DFT results

Compound & Symmetry & System & Functional & Result \\
\hline
ScInTe$_2$ & P$\bar{3}$m1 & - & WC & elastic tensor component C$_{13}$ 25.70 GPa; elastic tensor component C$_{33}$ 67.08 GPa; elastic tensor component C$_{44}$ 22.81 GPa; Poisson's ratio (Voigt–Reuss–Hill average) 0.277; longitudinal acoustic velocity (polycrystalline average) 3.342 km s⁻¹; polycrystalline shear wave velocity 1.856 km s⁻¹ \\
KSnS$_2$ & R$\bar{3}$m & - & r²SCAN & elastic tensor component C$_{13}$ 30.42 GPa; elastic tensor component C$_{33}$ 72.63 GPa; elastic tensor component C$_{44}$ 26.24 GPa; Poisson's ratio (Voigt–Reuss–Hill average) 0.324; longitudinal acoustic velocity (polycrystalline average) 4.129 km s⁻¹; polycrystalline shear wave velocity 2.108 km s⁻¹ \\
HfRh & P4/mmm & on the lattice of TiRh & HSE & elastic tensor component C$_{13}$ 329.4 GPa; elastic tensor component C$_{33}$ 452.9 GPa; elastic tensor component C$_{44}$ 85.49 GPa; Poisson's ratio (Voigt–Reuss–Hill average) 0.401; longitudinal acoustic velocity (polycrystalline average) 5.342 km s⁻¹; polycrystalline shear wave velocity 2.176 km s⁻¹ \\
Mg$_7$CuO$_8$ & P4/mmm & - & GGA-PBEsol & elastic tensor component C$_{13}$ 106.2 GPa; elastic tensor component C$_{33}$ 277.2 GPa; elastic tensor component C$_{44}$ 130.2 GPa; maximum atom-resolved spin moment 0.327 μ_B; Poisson's ratio (Voigt–Reuss–Hill average) 0.218; longitudinal acoustic velocity (polycrystalline average) 8.816 km s⁻¹ \\
Ti2Ir2Co2MgGa & P-4m2 & - & r²SCAN & elastic tensor component C$_{13}$ 147.2 GPa; elastic tensor component C$_{33}$ 246.8 GPa; elastic tensor component C$_{44}$ 114.5 GPa; maximum atom-resolved spin moment 1.138 μ_B; Poisson's ratio (Voigt–Reuss–Hill average) 0.302; longitudinal acoustic velocity (polycrystalline average) 5.288 km s⁻¹ \\
ZrGaAl$_2$ & P4/mmm & - & HSEsol+SOC & elastic tensor component C$_{13}$ 67.30 GPa; elastic tensor component C$_{33}$ 184.3 GPa; elastic tensor component C$_{44}$ 66.91 GPa; Poisson's ratio (Voigt–Reuss–Hill average) 0.261; longitudinal acoustic velocity (polycrystalline average) 6.052 km s⁻¹; polycrystalline shear wave velocity 3.444 km s⁻¹ \\
Al3PO7 & R3m & - & GGA-PBEsol & elastic tensor component C$_{13}$ 121.3 GPa; elastic tensor component C$_{33}$ 326.2 GPa; elastic tensor component C$_{44}$ 89.97 GPa; Poisson's ratio (Voigt–Reuss–Hill average) 0.287; longitudinal acoustic velocity (polycrystalline average) 9.469 km s⁻¹; polycrystalline shear wave velocity 5.173 km s⁻¹ \\
BePbN2 & I-42d & - & r²SCAN & elastic tensor component C$_{13}$ 105.5 GPa; elastic tensor component C$_{33}$ 211.6 GPa; elastic tensor component C$_{44}$ 111.5 GPa; Poisson's ratio (Voigt–Reuss–Hill average) 0.257; longitudinal acoustic velocity (polycrystalline average) 5.501 km s⁻¹; polycrystalline shear wave velocity 3.144 km s⁻¹ \\